Simulation summary

the O + Au system (two neutral atoms in free space) (lowest electronic state found, relative to the separated-atom limit) was studied in scalar-relativistic CCSD(T) (remark: not checked against measurements), where its interaction energy (1.8 Å apart) equals -1.911 eV.
an isolated pair of neutral Rh and Hf atoms (lowest electronic state found, relative to the separate atoms) was studied in scalar-relativistic CCSD(T) (remark: not checked against measurements), where its interaction energy (0.4 Å apart) equals 7346.0 eV, its interaction energy (0.45 Å apart) equals 5108.8 eV, its interaction energy (0.5 Å apart) equals 3578.8 eV, its interaction energy (0.7 Å apart) equals 1070.4 eV, its interaction energy (0.8 Å apart) equals 619.1 eV and its interaction energy (0.9 Å apart) equals 360.9 eV.
Within scalar-relativistic CCSD(T), the Si + Re system (two neutral atoms in free space) (lowest electronic state found, relative to the separated-atom limit) (remark: not checked against measurements; lacks spin-orbit coupling, which matters here) is found to have an interaction energy (1.8 Å apart) of -0.245 eV and an interaction energy (2 Å apart) of -2.410 eV.
the Mo + Au system (two neutral atoms in free space) (lowest electronic state found, relative to the separated-atom limit) was studied in scalar-relativistic LDA (remark: not checked against measurements), where its interaction energy (1.4 Å apart) equals 39.45 eV, its interaction energy (1.5 Å apart) equals 24.68 eV, its interaction energy (1.6 Å apart) equals 14.82 eV, its interaction energy (1.8 Å apart) equals 3.950 eV, its interaction energy (2 Å apart) equals -0.675 eV and its interaction energy (2.2 Å apart) equals -2.479 eV.
an isolated pair of neutral Pd and Pb atoms (lowest electronic state found, relative to the separate atoms) was studied in scalar-relativistic CCSD(T) (remark: not checked against measurements), where its interaction energy (0.7 Å apart) equals 1368.6 eV, its interaction energy (0.8 Å apart) equals 811.7 eV, its interaction energy (0.9 Å apart) equals 500.5 eV, its interaction energy (1 Å apart) equals 319.0 eV and its interaction energy (1.1 Å apart) equals 206.7 eV.
the Ar + Kr system (two neutral atoms in free space) (lowest electronic state found, relative to the separated-atom limit) was studied in scalar-relativistic Hartree-Fock (remark: the same calculation in r2SCAN missed its lab check on noble gases' repulsion below 80 eV), where its interaction energy (1.1 Å apart) equals 97.28 eV, its interaction energy (1.2 Å apart) equals 68.67 eV, its interaction energy (1.3 Å apart) equals 50.12 eV, its interaction energy (1.4 Å apart) equals 37.96 eV, its interaction energy (1.5 Å apart) equals 29.20 eV and its interaction energy (1.6 Å apart) equals 22.58 eV.
the Sc + Tl system (two neutral atoms in free space) (lowest electronic state found, relative to the separated-atom limit) was studied in scalar-relativistic Hartree-Fock (remark: not checked against measurements; lacks spin-orbit coupling, which matters here), where its interaction energy (1 Å apart) equals 186.6 eV, its interaction energy (1.1 Å apart) equals 125.3 eV, its interaction energy (1.2 Å apart) equals 85.55 eV, its interaction energy (1.3 Å apart) equals 59.24 eV, its interaction energy (1.4 Å apart) equals 41.47 eV and its interaction energy (1.5 Å apart) equals 29.27 eV.
the As + Lu system (two neutral atoms in free space) (lowest electronic state found, relative to the separated-atom limit) was studied in scalar-relativistic r2SCAN (remark: not checked against measurements), where its interaction energy (0.35 Å apart) equals 8151.0 eV, its interaction energy (0.4 Å apart) equals 5503.8 eV, its interaction energy (0.45 Å apart) equals 3854.9 eV, its interaction energy (0.5 Å apart) equals 2772.1 eV, its interaction energy (0.6 Å apart) equals 1481.7 eV and its interaction energy (0.7 Å apart) equals 812.5 eV.
Within scalar-relativistic ωB97M-V, the Li + Xe system (two neutral atoms in free space) (lowest electronic state found, relative to the separated-atom limit) (remark: not checked against measurements) is found to have an interaction energy (0.8 Å apart) of 97.81 eV, an interaction energy (0.9 Å apart) of 66.40 eV, an interaction energy (1 Å apart) of 46.78 eV, an interaction energy (1.1 Å apart) of 33.71 eV, an interaction energy (1.2 Å apart) of 24.49 eV and an interaction energy (1.3 Å apart) of 17.76 eV.
Within scalar-relativistic ωB97M-V, the B + Se system (two neutral atoms in free space) (lowest electronic state found, relative to the separated-atom limit) (remark: not checked against measurements) is found to have an interaction energy (0.8 Å apart) of 81.93 eV, an interaction energy (0.9 Å apart) of 51.54 eV, an interaction energy (1 Å apart) of 31.11 eV, an interaction energy (1.1 Å apart) of 17.26 eV, an interaction energy (1.2 Å apart) of 8.112 eV and an interaction energy (1.3 Å apart) of 2.268 eV.
Within scalar-relativistic MP2, the Be + Ru system (two neutral atoms in free space) (lowest electronic state found, relative to the separated-atom limit) (remark: not checked against measurements) is found to have an interaction energy (0.9 Å apart) of 45.81 eV, an interaction energy (1 Å apart) of 27.29 eV, an interaction energy (1.1 Å apart) of 16.66 eV, an interaction energy (1.2 Å apart) of 10.04 eV, an interaction energy (1.3 Å apart) of 5.233 eV and an interaction energy (1.4 Å apart) of 2.049 eV.
Within scalar-relativistic LDA, the Be + Tc system (two neutral atoms in free space) (lowest electronic state found, relative to the separated-atom limit) (remark: not checked against measurements) is found to have an interaction energy (0.8 Å apart) of 77.89 eV, an interaction energy (0.9 Å apart) of 46.24 eV, an interaction energy (1 Å apart) of 27.38 eV, an interaction energy (1.1 Å apart) of 16.35 eV, an interaction energy (1.2 Å apart) of 9.252 eV and an interaction energy (1.3 Å apart) of 5.011 eV.
Within scalar-relativistic ωB97M-V, the Kr + Pb system (two neutral atoms in free space) (lowest electronic state found, relative to the separated-atom limit) (remark: not checked against measurements; lacks spin-orbit coupling, which matters here) is found to have an interaction energy (3 Å apart) of 0.018 eV and an interaction energy (3.25 Å apart) of -0.059 eV.
the Mg + Te system (two neutral atoms in free space) (lowest electronic state found, relative to the separated-atom limit) was studied in scalar-relativistic Hartree-Fock (remark: not checked against measurements), where its interaction energy (0.2 Å apart) equals 11020.7 eV, its interaction energy (0.25 Å apart) equals 6800.4 eV, its interaction energy (0.3 Å apart) equals 4527.4 eV, its interaction energy (0.35 Å apart) equals 3161.7 eV, its interaction energy (0.45 Å apart) equals 1619.4 eV and its interaction energy (0.5 Å apart) equals 1198.8 eV.
the P + Te system (two neutral atoms in free space) (lowest electronic state found, relative to the separated-atom limit) was studied in scalar-relativistic PBE0 (remark: not checked against measurements), where its interaction energy (2 Å apart) equals -2.297 eV and its interaction energy (2.2 Å apart) equals -3.128 eV.
Within scalar-relativistic LDA, an isolated pair of neutral Xe and Hg atoms (lowest electronic state found, relative to the separate atoms) (remark: not checked against measurements) is found to have an interaction energy (1.5 Å apart) of 46.17 eV, an interaction energy (1.6 Å apart) of 31.73 eV, an interaction energy (1.8 Å apart) of 15.34 eV, an interaction energy (2 Å apart) of 7.614 eV, an interaction energy (2.2 Å apart) of 3.845 eV and an interaction energy (2.4 Å apart) of 1.935 eV.
Within scalar-relativistic Hartree-Fock, the C + Tl system (two neutral atoms in free space) (lowest electronic state found, relative to the separated-atom limit) (remark: not checked against measurements) is found to have an interaction energy (0.5 Å apart) of 794.4 eV, an interaction energy (0.6 Å apart) of 448.3 eV and an interaction energy (0.7 Å apart) of 259.8 eV.
Within scalar-relativistic LDA, the Zn + Te system (two neutral atoms in free space) (lowest electronic state found, relative to the separated-atom limit) (remark: not checked against measurements) is found to have an interaction energy (2.2 Å apart) of -1.539 eV and an interaction energy (2.4 Å apart) of -1.581 eV.
Within scalar-relativistic CCSD(T), the O + Tc system (two neutral atoms in free space) (lowest electronic state found, relative to the separated-atom limit) (remark: not checked against measurements) is found to have an interaction energy (0.3 Å apart) of 2699.7 eV, an interaction energy (0.35 Å apart) of 1831.7 eV, an interaction energy (0.4 Å apart) of 1290.8 eV, an interaction energy (0.45 Å apart) of 939.1 eV, an interaction energy (0.5 Å apart) of 697.3 eV and an interaction energy (0.6 Å apart) of 386.2 eV.
the F + Tl system (two neutral atoms in free space) (lowest electronic state found, relative to the separated-atom limit) was studied in scalar-relativistic LDA (remark: not checked against measurements; lacks spin-orbit coupling, which matters here), where its interaction energy (0.9 Å apart) equals 133.8 eV, its interaction energy (1 Å apart) equals 83.31 eV, its interaction energy (1.1 Å apart) equals 50.94 eV, its interaction energy (1.2 Å apart) equals 29.40 eV, its interaction energy (1.3 Å apart) equals 15.51 eV and its interaction energy (1.4 Å apart) equals 6.717 eV.
the Ge + Ag system (two neutral atoms in free space) (lowest electronic state found, relative to the separated-atom limit) was studied in scalar-relativistic MP2 (remark: not checked against measurements), where its interaction energy (1.4 Å apart) equals 24.40 eV, its interaction energy (1.5 Å apart) equals 14.60 eV, its interaction energy (1.6 Å apart) equals 8.347 eV, its interaction energy (1.8 Å apart) equals 1.817 eV, its interaction energy (2 Å apart) equals -0.742 eV and its interaction energy (2.2 Å apart) equals -1.615 eV.
Within scalar-relativistic r2SCAN, an isolated pair of neutral Cr and Rh atoms (lowest electronic state found, relative to the separate atoms) (remark: not checked against measurements) is found to have an interaction energy (0.25 Å apart) of 10993.1 eV, an interaction energy (0.3 Å apart) of 7147.5 eV, an interaction energy (0.35 Å apart) of 4787.5 eV, an interaction energy (0.4 Å apart) of 3340.2 eV, an interaction energy (0.45 Å apart) of 2394.4 eV and an interaction energy (0.5 Å apart) of 1759.4 eV.
Within scalar-relativistic ωB97M-V, the K + Cr system (two neutral atoms in free space) (lowest electronic state found, relative to the separated-atom limit) (remark: not checked against measurements) is found to have an interaction energy (1.1 Å apart) of 50.96 eV, an interaction energy (1.2 Å apart) of 34.54 eV, an interaction energy (1.3 Å apart) of 23.59 eV, an interaction energy (1.4 Å apart) of 16.22 eV, an interaction energy (1.5 Å apart) of 11.10 eV and an interaction energy (1.6 Å apart) of 7.590 eV.
Within scalar-relativistic PBE0, the Ti + Au system (two neutral atoms in free space) (lowest electronic state found, relative to the separated-atom limit) (remark: not checked against measurements) is found to have an interaction energy (0.7 Å apart) of 717.4 eV, an interaction energy (0.8 Å apart) of 417.2 eV, an interaction energy (0.9 Å apart) of 251.2 eV, an interaction energy (1 Å apart) of 155.3 eV, an interaction energy (1.1 Å apart) of 97.37 eV and an interaction energy (1.2 Å apart) of 61.53 eV.